DFT results

zircon-type ZrSiO₄ by MPB, on r2SCAN with the gap of HSE06 → shortest wavelength at which a waveguide's dispersion is anomalous 536 nm
monoclinic MgBi₄O₉ in P2/c by MPB, on r2SCAN with the gap of HSE06 → shortest wavelength at which a waveguide's dispersion is anomalous 835 nm
cubic Cd₇MgTe₈ in F4̄3m by MPB, on r2SCAN+rVV10 with the gap of HSE06 → shortest wavelength at which a waveguide's dispersion is anomalous 981 nm
tetragonal lutetium disilicate in P4₁2₁2 by MPB, on r2SCAN with the gap of HSE06 → shortest wavelength at which a waveguide's dispersion is anomalous 529 nm
monoclinic Sn₃TiHf₄O₁₆ in P2, gap: G0W0 by MPB, on r2SCAN with the gap of G0W0 from r2SCAN → shortest wavelength at which a waveguide's dispersion is anomalous 543 nm
rhombohedral AlIn₃S₆ in R3 by MPB, on r2SCAN with the gap of HSE06 → shortest wavelength at which a waveguide's dispersion is anomalous 766 nm
Al5AsP4 in Cmc21 by MPB, on r2SCAN+rVV10 with the gap of HSE06 → shortest wavelength at which a waveguide's dispersion is anomalous 633 nm
cubic ThBeO₃ in Pm3̄m by MPB, on r2SCAN with the gap of HSE06 → shortest wavelength at which a waveguide's dispersion is anomalous 522 nm